DFT results

HSE06 gives Y_Ti-Y_Ti in anatase (TiO2) (charge -1, spin 1/2, about C1 symmetry, nucleus: Y with 6 O at 2.10 to 2.28 Å, part of the defect, 4.64 Å from the atom with the most spin) (remark: the isotropic part lacks core polarization) a ⁸⁹Y HFC principal value (smallest in magnitude) of 0.22 MHz, an intermediate-magnitude principal value of the ⁸⁹Y hyperfine tensor of 0.28 MHz and a largest-magnitude principal component of A(⁸⁹Y) of 0.29 MHz. HSE06 predicts that Y_Al-Cl_O in alpha-Al2O3 in R-3c (charge +2, spin 1/2, about C1 symmetry, nucleus: Y with 9 O at 2.07 to 3.01 Å and 1 Cl at 2.55 Å, part of the defect, 4.1 Å from the atom with the most spin) (remark: the isotropic part lacks core polarization) has a ⁸⁹Y HFC principal value (smallest in magnitude) of -6.17 MHz, an intermediate-magnitude principal value of the ⁸⁹Y hyperfine tensor of -6.24 MHz and a largest-magnitude principal component of A(⁸⁹Y) of -15.0 MHz. HSE06 gives H_i-H_i in bixbyite Y2O3 (charge -1, spin 1/2, about C3 symmetry, nucleus: Y with 6 O at 2.27 to 2.31 Å, 4.36 Å from the atom with the most spin, mean of 3 alike) (remark: this charge is never the stable one; the isotropic part lacks core polarization) a ⁸⁹Y HFC principal value (smallest in magnitude) of -2.40 MHz, an intermediate-magnitude principal value of the ⁸⁹Y hyperfine tensor of -2.43 MHz and a largest-magnitude principal component of A(⁸⁹Y) of -3.73 MHz. HSE06 predicts that Y_Zr-C_O in monoclinic ZrO2 (charge 0, spin 1/2, on the O site with 3 Zr at a mean 2.09 Å, about C1 symmetry, nucleus: Y with 6 O at 2.17 to 2.36 Å and 1 C at 2.87 Å, part of the defect, 2.87 Å from the atom with the most spin) (remark: the isotropic part lacks core polarization) has a ⁸⁹Y HFC principal value (smallest in magnitude) of 1.21 MHz, an intermediate-magnitude principal value of the ⁸⁹Y hyperfine tensor of 1.63 MHz and a largest-magnitude principal component of A(⁸⁹Y) of 1.94 MHz. HSE06 gives Y_Zr-W_Hf in HfZrO4 in Pc (polar orthorhombic phase, Hf and Zr in alternate (001) planes, charge -1, spin 1, about C1 symmetry, nucleus: Y with 8 O at 2.18 to 3.06 Å, part of the defect, 3.74 Å from the atom with the most spin) (remark: hardly checked against measurements for such a metal; the isotropic part lacks core polarization) a ⁸⁹Y HFC principal value (smallest in magnitude) of -0.02 MHz, an intermediate-magnitude principal value of the ⁸⁹Y hyperfine tensor of -0.18 MHz and a largest-magnitude principal component of A(⁸⁹Y) of -0.41 MHz.